Computed values

CaMg7Si8As16 (space group P1) was studied in r²SCAN, where its compression modulus equals 59 GPa.
Within r²SCAN, Cu2TiO3 (space group Pccm) is found to have a crystallographic density Dx of 4.21 g/cm³, an energy relative to competing phases of 64 meV per atom and a cohesion energy of 5.36 eV atom⁻¹.
La3Bi5O12 (space group P1) was studied in r2SCAN+U, where its net magnetization equals 0.00 μ_B/atom.
the Mn5As4 (210) surface (space group P-43m) was studied in r²SCAN, where its vacuum work function equals 5.02 eV.
Within r2SCAN+rVV10, K2Pt3Ge4 (space group I4/mmm) is found to have a net magnetization of 0.00 μ_B/atom.
Nb12InSi4C6Bi (space group P-6) was studied in r²SCAN, where its crystallographic density Dx equals 7.63 g/cm³, its energy relative to competing phases equals 142 meV per atom, its cohesion energy equals 6.61 eV atom⁻¹ and its Fermi-level density of states equals 0.45 per eV per atom.
The (101) surface of TiV2Tc2 (space group I4/mmm) was studied in r²SCAN, where its vacuum work function equals 4.07 eV.
Within r²SCAN, NiFe2AsTe2 (space group Cmcm) is found to have a net magnetization of 0.00 μ_B/atom.
Within the study of adsorption in HSE06 (starting from r2SCAN's structures), the (110) surface of Au2CuAl (space group Fm-3m) is found to have an energy of adsorption of COOH from the Heyd–Scuseria–Ernzerhof (HSE06) functional of -0.57 eV, an energy of adsorption of HCOO from the Heyd–Scuseria–Ernzerhof (HSE06) functional of -1.55 eV and a COOH adsorption energy minus HCOO adsorption energy with the HSE06 hybrid functional of 0.98 eV.
Within r²SCAN, Pd2AlTe (space group P4/nmm) is found to have a cell volume per atom of 19.9 A^3/atom.
Hf3TaNi4InSn3 (space group P-4m2) was studied in HSE, where its computed Eg^dir equals 0.48 eV and its computed SOC-corrected band gap equals 0.40 eV.
Within r²SCAN, KCoMnTe2 (space group Cc) is found to have a crystallographic density Dx of 4.96 g/cm³, an energy relative to competing phases of 100 meV per atom and a cohesion energy of 3.28 eV atom⁻¹.
Within r2SCAN0, LiLa3CdO6 (space group R-3c) is found to have a computed band-gap energy of 5.52 eV.
InHf4S8 (space group R-3m) was studied in r²SCAN, where its cell volume per atom equals 26.6 A^3/atom.
Sr4AcAsSe4 (space group P21/m) was studied in r2SCAN+rVV10, where its cell volume per atom equals 31.1 A^3/atom.
As measured, BaO (rock salt, Fm-3m) has a density of 5.992 g/cm³ (298 K, X-ray density) and a cohesive energy of 235 kcal/mol. Within r2SCAN+rVV10, BaO (space group P63/mmc) is found to have a crystallographic density Dx of 5.19 g/cm³, an energy relative to competing phases of 69 meV per atom and a cohesion energy of 5.30 eV atom⁻¹.